Compound & Symmetry & Theory & Remark & Formation energy [eV/atom] & experimental value \\
\hline
Ba4BiCl5 & Immm & r²SCAN+D3(BJ)-ATM & - & -2.5 & - \\
zirconium molybdate & P-3m1 & rVV10 & doubtful: it relaxed to a cell whose proportions differ from the given one's by over 8% & -2.5 & - \\
Rb2SnAs2 & Ibam & PET-OMat-S (machine-learned potential) & - & -0.4 & - \\
TaPdAl & I4mm & DFT (PBEsol) & - & -0.5 & - \\
SrMg2InAl & I4mm & PET-OMAD-S (machine-learned potential) & - & -0.2 & - \\
La2Lu2S4TeSe & C2 & PET-OMAD-S (machine-learned potential) & - & -1.8 & - \\
HfZrGe2As2 & P4mm & DFT (r2SCAN) & - & -0.8 & - \\
RhGe2 & I4/mcm & optB88-vdW & - & -0.2 & - \\
ordered NbGe0.25Sn0.75 & P-43m & PET-OMat-S (machine-learned potential) & - & 1.2 & - \\
Cr2Pt4NiPd & I4/mmm & MS1 & doubtful: it includes the strain energy of another functional's geometry & -0.3 & - \\
Nb4MoAl & P4/mmm & DFT-LDA & - & -0.1 & - \\
Sr2PtCu & R3m & DFT-LDA & - & -0.5 & - \\
CuBiS2 & R-3m & DFT (r2SCAN) & - & -0.3 & CuBiS2 (Pnma): formation enthalpy -138.2 kJ/mol (298 K, EMF) \\
RuPt2Ag & P4/mmm & PET-OMAD-S (machine-learned potential) & - & 0.0 & - \\
AgIn2BiI6 & R3 & optB86b-vdW & doubtful: it includes the strain energy of another functional's geometry & -0.7 & - \\
ZrNbW2N4 & Pmm2 & hybrid DFT (HSE06) & doubtful: it includes the strain energy of another functional's geometry & -0.8 & - \\
Cs2Ag2HfSe3S & P1 & hybrid DFT (HSE06) & - & -1.2 & - \\
TlCdRhBr6 & P312 & SCAN & doubtful: it includes the strain energy of another functional's geometry & -0.9 & - \\
Nb4B2SnP & P-6m2 & hybrid DFT (HSE06) & doubtful: it includes the strain energy of another functional's geometry & -0.8 & - \\
MgPtPd2 & P4/mmm & optPBE-vdW & - & -0.5 & - \\
TaIr3 & P63/mmc & MACE-MPA-0 (machine-learned potential) & - & -0.6 & - \\
Ga3Sb3Te4Se2 & P-1 & PET-OMAD-S (machine-learned potential) & - & -0.2 & - \\
Rb2AgInI4 & P2/m & DFT (r2SCAN) & - & -1.1 & - \\
V2CN & Amm2 & hybrid DFT (HSE06) & - & -0.6 & - \\